First-principles data

1. hydroxylated wurtzite ZnO(0001) (5.6 nm⁻² bridging OH), etch step *Zn + *OH + HF(g) + H2O(g) → *Zn-F + H2O(g) + H2O(g) (HF turning OH into H2O, with H2O as the proton's relay), simulation box with 1.08 nm² in-plane area: r2SCAN+rVV10 (remark: other bonds change too; the polar slab has an unscreened field; the saddle covers only a later part of the step) O-Zn distance at the transition state (a bond that the reaction breaks, longest of 3) 3.82 Å